Computed values

| Compound | Space group | Case | Method | Remark | λ | Mean free path of electrons at 300 K [nm] |
|---|---|---|---|---|---|---|
| ordered Ta$_{0.2}$Nb$_{0.8}$N | Amm2 | fixed TaW$_4$N$_5$ cell | PBEsol | doubtful | 0.088 | 28.19 |
| HfTaB$_4$ | Immm | - | r2SCAN | - | 0.412 | 13.34 |
| WTa₂CN₂ | Pm | keeping the Ta₂NbCN₂ lattice | PBEsol | - | 0.182 | 17.86 |
| ZrZn | Pm-3m | - | PBEsol | doubtful | 0.107 | 16.09 |
| Pd$_5$Al$_3$ | Cmmm | - | r2SCAN | - | 0.334 | 10.63 |
| Ti$_3$Mo$_5$ | Cmmm | - | r2SCAN | - | 0.941 | 2.794 |
| NbGa | Cmcm | - | r2SCAN | - | 0.186 | 13.51 |
| ordered W$_{0.75}$Mo$_{0.25}$ | Pm-3n | - | PBEsol | - | 0.278 | 10.16 |